First-principles data

Crystal  Symmetry  Method  Remark  Mixing energy relative to K2SeBr3Cl3 and Rb2SeBr3Cl3 in the R-3m structure [meV per atom]
RbK3Se2Br6Cl6  R3m  PBE+D3(BJ)  doubtful: the cell and its end members may not have kept one structure  0.322
RbKSeBr3Cl3  R3m, #160  PBE+D3  doubtful: it includes the strain energy of another functional's geometry  0.772